First-principles data

Task: estimate the optB88-vdW on rev-vdW-DF2 geometries result for an ordered monolayer of the alcohol C12H26O (R-OH → RO* + ½ H2, R = dodecyl) on bare Rh(111) (4.6 molecules per nm², 2 per cell) (remark: not checked against measurements; noisy by about 0.05 eV).
Answer: φ (uncoated substrate) 5.47 eV

Task: estimate the optB88-vdW on rev-vdW-DF2 geometries result for an ordered monolayer of the phosphonic acid C8H19O3P (R-PO(OH)2 → RPO3* + H2, R = octyl) on clean platinum (111) surface (5 molecules per nm², 1 per cell) (remark: not checked against measurements; noisy by about 0.05 eV).
Answer: φ (uncoated substrate) 5.99 eV

Q: What does optB88-vdW on rev-vdW-DF2 geometries give for an ordered monolayer of the carboxylic acid C11H5F17O2 (R-COOH → RCOO* + ½ H2, R = 1H,1H,2H,2H-perfluorodecyl) on clean cobalt (0001) surface (2.72 molecules per nm², 1 per cell) (remark: not checked against measurements; noisy by about 0.05 eV)?
A: The φ (uncoated substrate) is 5.23 eV.

Task: estimate the optB88-vdW on rev-vdW-DF2 geometries result for an ordered monolayer of the carboxylic acid C8H8O2 (R-COOH → RCOO* + ½ H2, R = benzyl) on bare Ag(111) (3.47 molecules per nm², 1 per cell) (remark: not checked against measurements; noisy by about 0.05 eV).
Answer: φ (uncoated substrate) 4.82 eV

Q: What does BEEF-vdW on rev-vdW-DF2 geometries give for an ordered monolayer of the carboxylic acid C13H23F3O2 (R-COOH → RCOO* + ½ H2, R = 12,12,12-trifluorododecyl) on clean iridium (111) surface (4.49 molecules per nm², 2 per cell) (remark: not checked against measurements)?
A: The φ (uncoated substrate) is 5.72 eV.

Task: estimate the optB88-vdW on rev-vdW-DF2 geometries result for an ordered monolayer of the amine C4H11N (R-NH2 → RNH2*, R = butyl) on adsorbate-free TiN(100) (3.2 molecules per nm², 2 per cell) (remark: not checked against measurements; noisy by about 0.05 eV).
Answer: φ (uncoated substrate) 3.19 eV

Task: estimate the optB88-vdW on rev-vdW-DF2 geometries result for an ordered monolayer of the amine C8H19N (R-NH2 → RNH2*, R = octyl) on adsorbate-free NiAl(110) (3.46 molecules per nm², 2 per cell) (remark: not checked against measurements; noisy by about 0.05 eV).
Answer: φ (uncoated substrate) 4.89 eV

Q: What does BEEF-vdW on rev-vdW-DF2 geometries give for an ordered monolayer of the carboxylic acid C12H22O2 (R-COOH → RCOO* + ½ H2, R = undec-10-enyl) on clean molybdenum (110) surface (4.09 molecules per nm², 2 per cell) (remark: not checked against measurements)?
A: The φ (uncoated substrate) is 4.80 eV.

Task: estimate the optB88-vdW on rev-vdW-DF2 geometries result for an ordered monolayer of the carboxylic acid C7H6O2 (R-COOH → RCOO* + ½ H2, R = phenyl) on adsorbate-free RuAl(110) (3.99 molecules per nm², 2 per cell) (remark: not checked against measurements; r2SCAN+rVV10's magnetism here may be an artefact; noisy by about 0.05 eV).
Answer: φ (uncoated substrate) 4.92 eV

Q: What does rev-vdW-DF2 give for an ordered monolayer of the phosphonic acid C8H19O3P (R-PO(OH)2 → RPO3H* + ½ H2, R = octyl) on bare CoSi2(111), ending in a Si-Co-Si trilayer (3.28 molecules per nm², 2 per cell) (remark: not checked against measurements)?
A: The φ (uncoated substrate) is 5.32 eV.

Task: estimate the rev-vdW-DF2 result for an ordered monolayer of the carboxylic acid C3H6O2 (R-COOH → RCOO* + ½ H2, R = ethyl) on bare Al(111) (4.15 molecules per nm², 2 per cell) (remark: not checked against measurements).
Answer: φ (uncoated substrate) 4.23 eV